Calculated properties

Q: What does r2SCAN+rVV10 give for Imm2 Cu2SnTe3(010) on P-6m2 MoP(10-11)?
A: The work of interfacial separation is 1.83 J/m^2, the shortest film–substrate distance is 2.34 Å and the contact potential difference is 0.32 eV.

Q: What does r2SCAN+rVV10 give for double-layer HfTeS$_4$ (remark: this method failed a lab check: work of separation)?
A: The interlayer separation energy is 0.255 J/m^2.

Q: What does r2SCAN+rVV10 give for the HfRu(100)/silver indium oxide (01$\bar{1}$2) interface (remark: this method failed a lab check: work of separation)?
A: The work of interfacial separation is 3.33 J/m^2.

Task: estimate the r2SCAN+rVV10 result for the rhombohedral molybdenum disulfide (0001)/InGaAs$_2$(112) [zincblende (110)] interface.
Answer: work of interfacial separation 0.25 J/m^2, shortest film–substrate distance 3.30 Å and interface dipole 0.14 eV

Q: What does r2SCAN+rVV10 give for the lithium selenide (110)/perovskite calcium stannate (010) interface?
A: The work of interfacial separation is 1.18 J/m^2, the shortest film–substrate distance is 1.86 Å and the interface dipole is 0.52 eV.

Q: What does r2SCAN+rVV10 give for Pm-3m NdHg(110) on F-43m ScAuSn(110) (remark: this method failed a lab check: work of separation)?
A: The work of interfacial separation is 2.23 J/m^2.

Task: estimate the r2SCAN+rVV10 result for the barium magnesium fluoride (010)/cobalt sulfarsenide (120) interface.
Answer: work of interfacial separation 0.35 J/m^2, shortest film–substrate distance 2.11 Å and interface dipole -0.35 eV

Task: estimate the r2SCAN+rVV10 result for the copper monotelluride (001)/copper zinc germanium sulfide (103) interface (remark: this method failed a lab check: work of separation).
Answer: work of interfacial separation 0.28 J/m^2